Computed values

- m-HfO<sub>2</sub>(001) with TiN(111) top and bottom electrodes, Ti atom (bonded to 3 N at 2.04 to 2.07 Å and 1 Hf at 2.87 Å; in the electrode's outer plane) in a stack: r²SCAN (remark: one small model of the interface) topological (Bader) charge of Ti in the ground state 0.98 e
- clean (001) face of TiSi<sub>2</sub> in the C54 structure, surface Ti atom (bonded to H and 8 Si, and to Si of the adsorbate; level with the adsorbate-free surface's top heavy atom) beside reacted SiH2I2 (split into SiH2 (on Si and Ti) and 2 × I (on Ti)), surface coverage 0.64 nm⁻²: r2SCAN on r2SCAN+rVV10 geometries (remark: the thin slab distorts; the surface is metastable, as it has a lower form; other products may be lower) Q<sub>Bader</sub> of Ti (ground state) 1.29 e, atoms-in-molecules (AIM) charge on Ti with the core vacancy present and its charge counted 0.88 e
- bare TiN(100), surface Ti atom (bonded to 5 N, and to Cl of the adsorbate; 0.1 Å above the adsorbate-free surface's top heavy atom; one of 2 alike) beside reacted Cl2 (split into 2 × Cl (on Ti)), coverage 0.86 per nm²: r2SCAN on r2SCAN+rVV10 geometries (remark: other products may be lower) Q<sub>Bader</sub> of Ti (ground state) 1.95 e, atoms-in-molecules (AIM) charge on Ti with the core vacancy present and its charge counted 1.57 e
- clean (101) face of TiO<sub>2</sub> in the anatase structure, surface Ti atom (bonded to 5 O, and to Cl of the adsorbate; 0.5 Å below the adsorbate-free surface's top heavy atom; one of 3 alike) beside the adsorbed product of the step HfCl3* → HfCl2* + Cl* (earlier: HfCl4 dissociates at its bond to Cl), surface coverage 0.86 nm⁻²: r2SCAN on r2SCAN+rVV10 geometries (remark: the product may have lower forms) Q<sub>Bader</sub> of Ti (ground state) 2.25 e, atoms-in-molecules (AIM) charge on Ti with the core vacancy present and its charge counted 2.03 e, range (max − min) of Ti 2p3/2 shifts over like atoms in the initial-state approximation 0.20 eV